Simulation summary

Formula & Space group & System & Theory & Remark & Result \\
\hline
SnGeSi & C2/m & - & DFT-r2SCAN & - & softest optical mode frequency at q = 0 (negative if unstable) 60.75 cm-1; lattice thermal conductivity at room temperature, averaged over x, y and z 27.55 W m⁻¹ K⁻¹; isotropic average of the lattice thermal conductivity tensor at room temperature in the absence of isotopic disorder 30.01 W m⁻¹ K⁻¹ \\
barium fluorogermanate & R$\bar{3}$ & - & DFT-PBEsol & doubtful & softest optical mode frequency at q = 0 (negative if unstable) 83.82 cm-1 \\
VLiTe$_{2}$ & P6$_{3}$/mmc & -1% (0001) biaxial strain & DFT (LDA) & - & softest optical mode frequency at q = 0 (negative if unstable) 37.60 cm-1 \\
Mg2Nb2O7 & C2/m & - & PET-OMAD-S (machine-learned potential) & - & softest optical mode frequency at q = 0 (negative if unstable) 10.37 cm-1 \\
MgCdZn2S4 & I-42m & - & PET-OMAD-S+D3(BJ) (machine-learned potential) & - & softest optical mode frequency at q = 0 (negative if unstable) 69.12 cm-1 \\
InGa2P2Sb & Imm2 & -2.25% uniaxial strain along [010], other dimensions held & DFT-PBEsol & - & softest optical mode frequency at q = 0 (negative if unstable) 37.69 cm-1 \\
Al$_{3}$Ga$_{2}$As$_{5}$ & I$\bar{4}$m2 & - & DFT-r2SCAN & - & softest optical mode frequency at q = 0 (negative if unstable) 69.75 cm-1 \\
lead diselenide & I4/mcm & -0.75% [100] uniaxial strain & PET-OMAD-S (machine-learned potential) & - & softest optical mode frequency at q = 0 (negative if unstable) -53.61 cm-1 \\
Cu$_{2}$MgSiSeTe$_{3}$ & Cm & +2.25% (001) biaxial strain & DFT-PBEsol & - & softest optical mode frequency at q = 0 (negative if unstable) 44.79 cm-1 \\
ZrTiS$_{2}$Se$_{2}$ & P$\bar{3}$m1 & P = 6 GPa & rVV10 & - & softest optical mode frequency at q = 0 (negative if unstable) 48.69 cm-1 \\
rhombohedral BFO & - & -1% (10$\bar{1}$0) biaxial strain & DFT-r2SCAN & - & softest optical mode frequency at q = 0 (negative if unstable) 79.90 cm-1 \\
GaBr$_{2}$I & C2/m & - & DFT (LDA) & - & softest optical mode frequency at q = 0 (negative if unstable) 26.90 cm-1 \\
ScIr2In & P4/mmm & - & PET-OMat-S (machine-learned potential) & - & softest optical mode frequency at q = 0 (negative if unstable) 99.84 cm-1 \\
Hg4ZnSe5 & R3m & - & PET-OMat-S (machine-learned potential) & - & softest optical mode frequency at q = 0 (negative if unstable) 19.18 cm-1 \\
Ga$_{4}$GeSb$_{2}$Te & I$\bar{4}$2m & - & DFT-r2SCAN & - & softest optical mode frequency at q = 0 (negative if unstable) 59.77 cm-1; lattice thermal conductivity at room temperature, averaged over x, y and z 12.85 W m⁻¹ K⁻¹; phonon thermal conductivity perpendicular to the c-axis at room temperature 13.07 W m⁻¹ K⁻¹; c-axis lattice thermal conductivity at room temperature 12.40 W m⁻¹ K⁻¹; isotropic average of the lattice thermal conductivity tensor at room temperature in the absence of isotopic disorder 13.15 W m⁻¹ K⁻¹ \\
Rh2AlSi2 & P-3m1 & on the lattice of Ni2AlSi2 & DFT-HSE06 & - & softest optical mode frequency at q = 0 (negative if unstable) 200.7 cm-1 \\
Mg2YPd2 & I4/mmm & - & DFT-r2SCAN & - & softest optical mode frequency at q = 0 (negative if unstable) 90.49 cm-1 \\
Ga$_{2}$Ti$_{4}$VTa & I4/mmm & - & DFT-HSE06 & doubtful & softest optical mode frequency at q = 0 (negative if unstable) 81.26 cm-1 \\
Sr$_{2}$H$_{2}$BrI & P4mm & - & PBEsol+D3(BJ) & - & softest optical mode frequency at q = 0 (negative if unstable) 82.92 cm-1 \\
Zn$_{2}$Mg$_{2}$STe$_{3}$ & Pmm2 & +3% [100] uniaxial strain, lateral dimensions fixed & DFT-r2SCAN & - & softest optical mode frequency at q = 0 (negative if unstable) 47.80 cm-1; mean high-frequency relative permittivity 5.975; zero-frequency electronic refractive index (directional average) 2.444 \\
NiAs-type SnCu & P63/mmc & +2.4% biaxial strain in the (10-10) plane & DFT-r2SCAN & - & softest optical mode frequency at q = 0 (negative if unstable) 103.7 cm-1 \\
AlV$_{2}$ & Cmcm & P = 3 GPa & PET-OMat-S (machine-learned potential) & - & softest optical mode frequency at q = 0 (negative if unstable) 146.2 cm-1 \\
GaSc$_{2}$P & Cmcm & +1% (001) biaxial strain & DFT-r2SCAN & - & softest optical mode frequency at q = 0 (negative if unstable) 80.56 cm-1 \\
Al$_{3}$InP$_{3}$As & P3m1 & - & GFN1-xTB (tight binding) & - & softest optical mode frequency at q = 0 (negative if unstable) 40.22 cm-1 \\